Simulation summary

GFN1-xTB (tight binding) predicts that ordered W0.5Mo0.5Se2 in P-6m2 (under biaxial strain of +0.8% in the (0001) plane) has an atomic volume of 20 Å^3/atom.

revPBE gives Ga3NP2 in P3m1 a C44 of 48.25 GPa, a Poisson's ratio (Hill) of 0.258, an empirically estimated Vickers hardness of 7.436 GPa, a longitudinal wave velocity of the polycrystalline aggregate of 5.946 km s⁻¹, a transverse sound velocity vt of the polycrystalline aggregate of 3.394 km s⁻¹ and a θD from the mean sound velocity of 424.9 K.

r2SCAN predicts that Ba3Sn2 in P4_32_12 (uniaxial strain ∥ [001]: +0.5%) has a unit-cell parameter a of 6.657 Å, a c of 18.15 Å, a theoretical density of 5.362 g/cm3, a ⟨dNN⟩ of 3.336 Å, a distance from barium to the closest atom in its first coordination shell of 3.533 Å and a maximum first-shell bond length around barium of 4.658 Å.

rev-vdW-DF2 gives ordered Ge0.25Si0.75O2 in C2 (+2% equibiaxial strain in (001), other strain components zero) a directionally averaged hole effective mass (harmonic mean) of 2.187 m_e.

PBE gives HfTaTi2Si4 in Pmm2 (at 3 GPa) an electronic DOS in a window of about ±0.2 eV centered on the Fermi energy of 0.582 states/eV per atom.

PBE predicts that GdTaP2Cl2 in R-3m has a total magnetic moment per atom of 1.2 μB per atom.

PBEsol predicts that ThPb in R-3m has a heat of formation of -0.2 eV/atom.

PBEsol gives cubic barium tin oxide in Pm-3m (ε = +1% along [111], all other strain components zero) a strain energy per atom of 1.007 meV per atom and a stress along the uniaxial loading direction (positive for tension) of 2.671 GPa.